formula, symmetry, method, result
Rb2CuSb, Cmme, HSEsol, calculated minimum direct band gap 1.62 eV; bandgap calculated with spin–orbit coupling (SOC) 1.62 eV; density 4.09 g/cm^3; energy above the lowest-energy combination of other phases 52 meV/atom
RbNaBeF4, P3m1, DFT-HSE06, calculated band gap 8.6 eV
LiLuO2, I41/amd, r2SCAN+D3, volume 12 Å³ per atom
LiNbO3-type PbZnO3, R3c, DFT-r2SCAN, bulk modulus B 149 GPa